First-principles data

SrBiAs [Cmcm], neutral Sr vacancy, 30-atom cell, from the pure elements by PET-OMAD-S (machine-learned potential) → energy of formation 3.3 eV
Cd2Hg4Se3Te3 [Cm], Ga substituting for Hg (next to 2 Se and 2 Te), 1 in 12 by r2SCAN (remark: doubtful) → substitutional energy -0.3 eV
Co4Ni2Al9 [R3] by r2SCAN → heat of formation -0.5 eV/atom
tetragonal La₂Rh₂Pd [#127], (1 0 0)-oriented surface, 11.0 Å thick by HSE06 → density of states N(E) averaged over approximately E_F ± 0.2 eV 0.319 states/eV per atom
orthorhombic silver gallium disulfide [#31] by PBEsol → density of states N(E) averaged over approximately E_F ± 0.2 eV 0.042 states/eV per atom
khatyrkite (Al₂Cu), Mg at the Cu position (Mg_Cu), doped with 25% magnesium by r2SCAN → density of states N(E) averaged over approximately E_F ± 0.4 eV 0.294 states/eV per atom
orthorhombic MoIr₂Co [#63], Rh at the Co position (Rh_Co), 1 out of 8 by LDA → density of states N(E) averaged over approximately E_F ± 0.4 eV 0.835 states/eV per atom
RhCoZnSn [F-43m] by SCAN+rVV10 (remark: doubtful) → heat of formation -0.3 eV/atom
orthorhombic Hf₃Co [#63] by OFR2 → density of states N(E) averaged over approximately E_F ± 0.4 eV 1.174 states/eV per atom
orthorhombic Sc₂Pd₂Ga [#71], neutral Pd monovacancy (V_Pd), 30 atoms per supercell, pure elements as reference by HSE06 (remark: doubtful: it includes the strain energy of another functional's geometry) → energy of formation 2.5 eV
Ga8TeSe5S2 [P1], neutral Te-on-Ga antisite (site 6 of 8), 32-atom cell by r2SCAN+D3(BJ) → average nearest-neighbor outward relaxation at the defect site 0.271 Å, maximum host-atom displacement 0.777 Å
tetragonal tristrontium aluminate [#139] by HSE06 → mean atomic volume 13 A^3/atom
rhombohedral CsCO₃ [#167] by BEEF-vdW (remark: doubtful: it includes the strain energy of another functional's geometry) → heat of formation -1.5 eV/atom
Pb3Sn2HgSe6 [P-1], Au substituting for Pb (site 2 of 2), 1 in 9 by HSE06 (remark: doubtful: it includes the strain energy of another functional's geometry) → substitutional energy 1.5 eV
hexagonal Ca₅Mg [#187], (112̄0)-oriented surface, 7.6 Å thick by r2SCAN+D3(BJ)-ATM → surface formation energy 0.6 J/m2
orthorhombic CsAuZnSe₂ [#67] by PBEsol → incompressibility 23 GPa